Compound & Space group & Case & Functional & Remark & Result \\
\hline
Mg2ZnSeS2 & Cmc21 & (100) surface, ending in S over Mg, from the bulk band edges & hybrid DFT (HSE06) & - & EA 3.01 eV \\
In$_4$As$_3$P & P$\bar{4}$3m & P-on-In antisite, in the growth that favours it most & r²SCAN+rVV10 with HSE06 band edges & further charges may be stable & formation energy with the Fermi level at midgap 1.33 eV \\
barium palladium antimonide Ba$_3$Pd$_2$Sb$_4$ & C2/m & (100) facet, outermost layer Ba, subsurface Sb and, on the other side, outermost layer Sb, subsurface Pd & r²SCAN+rVV10 & - & surface energy γ̄ (mean of top and bottom surfaces) 0.90 J m⁻²; mean direction-averaged surface stress (tensile positive) 0.5 N/m \\
thoreaulite (Ta$_2$SnO$_6$) & - & Ta-on-Sn antisite & r²SCAN with HSE06 band edges & further charges may be stable & number of unpaired electrons per defect of charge +3 0.00; number of unpaired electrons per defect of charge +2 1; number of unpaired electrons per defect of charge +1 2 \\
CaCuSb & P63/mmc & V on Cu's site, in the growth that favours it most & r²SCAN with HSE06 band edges & - & E$_{form}$ at the VBM (q = +1) 2.25 eV; E$_{form}$ at the VBM (q = 0) 1.61 eV; E$_{form}$ at the VBM (q = -1) 1.65 eV \\
C15H18N2O2S & P-1 & self-trapped hole & r²SCAN+rVV10 & - & polaron binding energy 0.23 eV; level position above the VBM 0.58 eV; energy cost of the lattice distortion 0.35 eV \\
Y$_6$AsO$_{12}$ & R$\bar{3}$ & (21$\bar{3}$4) facet, outermost layer Y$_6$AsO$_{12}$, subsurface Y$_6$AsO$_{12}$ & DFT (r2SCAN) & - & average surface stress (f$_{xx}$ + f$_{yy}$)/2 (positive in tension) 0.6 N/m \\
SrTeSe$_2$ & Pm & O substituting for Se, site 2c at -0.01 0.25 0.65 & r²SCAN+rVV10 with HSE06 band edges & further charges may be stable & charge-state transition level (0/2-) referenced to the VBM 0.74 eV; charge-state transition level (0/2-) under the CBM 0.20 eV \\
monoclinic ZrO2 & P21/c & N on O's site next to Ta on Zr's site & DFT (r2SCAN) & N_O–Ta_Zr(+8) may not be converged & metastable charge-state transition level (8+/7+) referenced to the VBM -0.39 eV \\
Bi2Si3O9 & P63/m & Al on Si's site & r²SCAN with HSE06 band edges & further charges may be stable & no-phonon line energy for electron trapping by the defect in charge state 0 4.08 eV; relaxation energy for electron capture in charge state 0 1.35 eV; avg. phonon energy (e⁻ capture at q = 0) 52 meV; lower limit on the Huang–Rhys factor for electron capture by a center of charge 0 26.1; classical energy barrier to non-radiative electron capture by the defect in charge state 0 1.38 eV; PL peak position for radiative electron capture by the 0 charge state 2.73 eV \\
orthorhombic silicon disulfide & - & - & r²SCAN+rVV10 & - & shortest Si–S distance 2.13 Å \\
alpha-aluminum oxide & R$\bar{3}$c & complex formed by Si substituting for Al and Zn substituting for Al & hybrid DFT (HSE06) & - & charge-state transition level (2+/+) referenced to the VBM 0.24 eV; charge-state transition level (2+/+) under the CBM 7.87 eV; charge-state transition level (+/0) referenced to the VBM 0.55 eV; charge-state transition level (+/0) under the CBM 7.55 eV; charge-state transition level (0/2-) referenced to the VBM 7.38 eV; charge-state transition level (0/2-) under the CBM 0.73 eV \\
calcium thiocyanate & C2/c & Si substituting for N, in equilibrium with the phases into which the crystal would decompose & r²SCAN with HSE06 band edges & - & formation energy with the Fermi level at midgap 7.52 eV \\
scandium niobium oxide Sc$_{11}$Nb$_3$O$_{24}$ & P1 & electron self-trapping & DFT (r2SCAN) & - & polaron binding energy 0.76 eV; energy level below the conduction band minimum 1.56 eV; energy cost of the lattice distortion 0.80 eV \\
molybdenum arsenide Mo$_5$As$_4$ & I4/m & (100) facet, outermost layer As, subsurface Mo & DFT (r2SCAN) & - & work function 4.67 eV \\
Ti4InN & Cmcm & (010) surface, ending in half a plane of Ti over TiInN & DFT (r2SCAN) & - & work function 3.17 eV \\
ZnYPO & R$\bar{3}$m & vacancy on the O sublattice & r²SCAN with HSE06 band edges & further charges may be stable & luminescence band width at 300 K for capture of an electron by the defect with charge +1 0.34 eV \\
BaFe$_2$P$_2$O$_8$ & P1 & (001) facet, outermost layer a half layer of Ba, subsurface O, P and 3 O and, on the other side, outermost layer a half layer of Ba, subsurface O, P and 2 O & r²SCAN+U & - & surface energy γ̄ (mean of top and bottom surfaces) 0.69 J m⁻²; mean direction-averaged surface stress (tensile positive) -0.4 N/m \\
beta-zinc diphosphate & - & neutral vacancy on the Zn sublattice, Zn-rich & DFT (r2SCAN) & - & defect formation energy without geometry optimisation 8.04 eV; total moment difference (final − initial) 0.0 Bohr magnetons \\
hafnium nickel antimonide Hf$_3$Ni$_4$Sb$_4$ & I$\bar{4}$2m & (101) facet, outermost layer Sb, subsurface Ni, from the bulk band edges & hybrid DFT (HSE06) & - & EA 4.05 eV \\
CuAu-type GaInAs$_2$ & - & complex formed by S substituting for As and Si substituting for In, an ordered alloy & DFT (r2SCAN) & - & minimum energy found with respect to the nearest pair for charge +2 and defect–defect distance 4.8 Å -0.44 eV; minimum energy found with respect to the nearest pair for charge +2 and defect–defect distance 4.91 Å -0.47 eV \\
gallium germanium telluride & R$\bar{3}$m & N substituting for Te & r²SCAN+rVV10 with HSE06 band edges & - & charge-state transition level (0/-) referenced to the VBM 0.03 eV; charge-state transition level (0/-) under the CBM 0.87 eV \\
Ca3Si2P4 & P21/c & (010) surface, ending in Ca2P over P, from the bulk band edges & DFT (r2SCAN) & - & EA 3.27 eV \\
barium titanium fluoride BaTi$_2$F$_{10}$ & C2/c & Ga substituting for Ti & r²SCAN with HSE06 band edges & - & charge-state transition level (+/0) referenced to the VBM 1.84 eV; charge-state transition level (+/0) under the CBM 4.36 eV; charge-state transition level (0/-) referenced to the VBM 2.15 eV; charge-state transition level (0/-) under the CBM 4.05 eV \\
titanium iridium silicide TiIrSi & Pnma & (100) facet, outermost layer Ti, subsurface Ir & DFT (r2SCAN) & - & outward relaxation of surface Ti atoms relative to the slab center -0.30 Å \\
monoclinic lithium nitridoborate & - & Mg substituting for Li, site 4e at 0.24 0.21 0.31, in the growth that favours it most & r²SCAN with HSE06 band edges & - & formation energy with the Fermi level at midgap -0.16 eV \\
Ga$_{27}$As$_{26}$N & P1 & native N interstitial, in the growth that favours it most & r²SCAN with HSE06 band edges & - & E$_{form}$ at the VBM (q = +1) 2.65 eV; E$_{form}$ at the VBM (q = 0) 2.81 eV; E$_{form}$ at the VBM (q = -1) 3.57 eV \\
yttrium copper oxide YCuO$_3$ & Pbcm & (111) facet, outermost layer O, subsurface CuO$_2$, from the bulk band edges & hybrid DFT (HSE06) & - & VBM depth below vacuum 7.26 eV \\
anatase TiO2 & I41/amd & interstitial Au & r²SCAN with HSE06 band edges & further charges may be stable & charge-state transition level (3+/+) referenced to the VBM 2.36 eV; charge-state transition level (3+/+) under the CBM 1.27 eV \\
cadmium zinc telluride Cd$_7$ZnTe$_8$ & F$\bar{4}$3m & (110) facet, outermost layer Te, subsurface Cd$_4$Te$_2$, from the bulk band edges & r²SCAN+rVV10 & - & VBM depth below vacuum 5.49 eV \\
As$_2$Te$_{1.889}$Se$_{1.111}$ & C2/m & substitutionally disordered alloy & hybrid DFT (HSE06) & - & calculated band gap 0.80 eV \\
La4N2Se3 & C2/c & Mn on La's site, site 8f at 0.16 0.42 0.57 & hybrid DFT (HSE06) & - & charge-state transition level (2+/+) referenced to the VBM 0.24 eV; charge-state transition level (2+/+) under the CBM 2.15 eV; charge-state transition level (+/0) referenced to the VBM 0.55 eV; charge-state transition level (+/0) under the CBM 1.84 eV; charge-state transition level (0/-) referenced to the VBM 0.83 eV; charge-state transition level (0/-) under the CBM 1.56 eV \\